| formula | functional | remark | optical relative permittivity ε_opt | static dielectric constant |
|---|---|---|---|---|
| amorphous Sn41Zn34Ga25 oxide | r2SCAN+rVV10 | a learned potential made the glass | 4.13 | 14.7 |
| amorphous Sn18.3Zn15.2In3.1Ge2.3O61.1 | r2SCAN+rVV10 | a learned potential made the glass | 4.20 | 14.4 |
| amorphous germanium-arsenic-tellurium (30 at.% Ge, 6 at.% As and 64 at.% Te) | r2SCAN+rVV10 | a learned potential made the glass | 15.8 | 26.5 |
| amorphous Ta20.6Si9.3O70.1 | r2SCAN+rVV10 | a learned potential made the glass | 3.58 | 13.8 |
| amorphous Si oxynitride with 19% N | r2SCAN+rVV10 | a learned potential made the glass | 2.52 | 4.77 |
| amorphous Si23.4Ca14.9O61.7 | r2SCAN+rVV10 | a learned potential made the glass | 2.58 | 7.99 |
| amorphous Al32.1Mg5.6Ta2.4O59.8 | r2SCAN+rVV10 | a learned potential made the glass | 2.90 | 9.44 |
| amorphous Si26.1Ca9.4Zr5.3O33.2N26 | r2SCAN+rVV10 | a learned potential made the glass | 3.59 | 11.5 |
| amorphous Pb15.6W13.6Te4.8O66 | r2SCAN+rVV10 | a learned potential made the glass; the cells have voids | 4.08 | 19.4 |
| amorphous Hf46Al44La5Si5 oxide | r2SCAN+rVV10 | a learned potential made the glass | 3.62 | 14.7 |
| amorphous Hf25.1Sr15.4O47.6N11.9 | r2SCAN+rVV10 | a learned potential made the glass | 4.21 | 16.7 |
| amorphous Ta16.7Nb8.9Bi4.2O70.2 | r2SCAN+rVV10 | a learned potential made the glass | 4.51 | 23.1 |
| amorphous In34W3.8O62.3 | r2SCAN+rVV10 | a learned potential made the glass | 4.45 | 17.3 |
| amorphous Si12.4B11.4P9.7O66.4 | r2SCAN+rVV10 | a learned potential made the glass | 2.25 | 4.21 |
| amorphous Y79Al16La5 oxide | r2SCAN+rVV10 | a learned potential made the glass | 3.80 | 18.8 |
| amorphous Sn23.2Zn7.4Al6.3O63.2 | r2SCAN+rVV10 | a learned potential made the glass | 4.03 | 14.3 |
| amorphous arsenic-selenium (27 at.% As and 73 at.% Se) | r2SCAN+rVV10 | a learned potential made the glass | 7.89 | 12.6 |
| amorphous Si52La29Zr19 oxynitride with 35% N | r2SCAN+rVV10 | a learned potential made the glass | 4.09 | 15.6 |
| amorphous Hf16.2Sc16.2Y4.4O63.2 | r2SCAN+rVV10 | a learned potential made the glass | 4.24 | 19.4 |
| amorphous N53Si42O5 at 2.909 g/cm³ | r2SCAN+rVV10 | a learned potential made the glass | 4.01 | 8.42 |
| amorphous Si52B34Mg14 oxide | r2SCAN+rVV10 | a learned potential made the glass | 2.27 | 4.70 |
| amorphous Ga20.8Zn13W5.5O60.7 | r2SCAN+rVV10 | a learned potential made the glass | 3.70 | 12.4 |
| silicon boron oxynitride glass (B/(Si+B) = 0.2, N/(N+O) = 0.72) | r2SCAN+rVV10 | a learned potential made the glass | 3.49 | 6.91 |
| amorphous Si49Al17B17Mg17 oxide | r2SCAN+rVV10 | a learned potential made the glass | 2.37 | 5.70 |